Calculated properties

cation-codoped polar orthorhombic HfO2 containing Lu (3.12% of cation sites) and Ta (3.12% of cation sites) (0 GPa, Hf30LuTaO64 quasirandom supercell, single configuration, single domain, 1-axis on the long axis, 3-axis on the polarization vector as defined from cubic fluorite) was studied in r2SCAN+rVV10, where its clamped-ion piezoelectric constant e33 equals 0.62 C/m², its internal-strain part of the piezoelectric constant e33 equals -2.02 C/m² and its clamped-ion elastic constant C33 equals 453 GPa.
polar orthorhombic ZrO2 (space group 29) with cation-site Ga at 6.25% and compensating O vacancies on 1.56% of the O sublattice ((001)-oriented film, ε = 0% (biaxial), one Zr30Ga2O63 special quasirandom structure, monodomain, x1 along the long cell axis, x3 along P referenced to fluorite) was studied in r2SCAN+rVV10, where its clamped-ion piezoelectric constant e33 equals 0.59 C/m², its internal-strain part of the piezoelectric constant e33 equals -1.86 C/m² and its clamped-ion elastic constant C33 equals 431 GPa.
Within r2SCAN+rVV10, wurtzite AlN with Mg on 16.7% of the cation sites and Ta on 8.33% of the cation sites ((0001) film at 0% biaxial strain, one quasi-random Al36Mg8Ta4N48 cell, single domain) is found to have a clamped-ion piezoelectric constant e33 of -0.45 C/m², an internal-strain part of the piezoelectric constant e33 of 2.27 C/m² and a clamped-ion elastic constant C33 of 426 GPa.
Within r2SCAN+rVV10, Zn-Zr co-doped wurtzite AlN with 16.7% Zn and 16.7% Zr on the cation sites ((0001) layer biaxially strained by 0%, one quasi-random Al32Zn8Zr8N48 structure, one polar domain) is found to have a clamped-ion piezoelectric constant e33 of -0.62 C/m², an internal-strain part of the piezoelectric constant e33 of 2.71 C/m² and a clamped-ion elastic constant C33 of 408 GPa.